Calculated properties

wurtzite AlN (P63mc), Sb on N's site, charge +3, spin 3/2, about C3v symmetry, nucleus: Al with 4 N at 1.85 to 1.91 Å, 4.93 Å from the atom with the most spin, mean of 6 alike by PBEsol on HSE06 geometries (remark: the ground state is unsure) => ²⁷Al C_Q -5.10 MHz, local spin population from Voronoi analysis 0.009 electrons
corundum (Al₂O₃), (F(O)–Hf(Al)) defect complex, charge -1, spin 1/2, about C1 symmetry, nucleus: Al with 1 F at 1.76 Å and 5 O at 1.93 to 2.01 Å, 3.01 Å from the atom with the most spin by r2SCAN on HSE06 geometries => ²⁷Al C_Q -4.45 MHz, local spin population from Voronoi analysis 0.074 electrons